Calculated properties

Compound & Functional & Remark & Forward barrier E$_a$,fwd, referenced to the adsorbed reactant [eV] \\
\hline
dissociation of adsorbed CCHC(C)O into adsorbed CCHCC and O on Ru(10-11) & optB88-vdW//rev-vdW-DF2 & the same calculation in rev-vdW-DF2 missed its lab check & 1.17 \\